Computed values

| compound | symmetry | method | formation energy [eV per atom] | observed |
|---|---|---|---|---|
| Al3Ni2 | P-3m1 | optB86b-vdW on r2SCAN geometries | -0.62 | formation enthalpy -282.4 kJ/mol (hexagonal, 298 K) |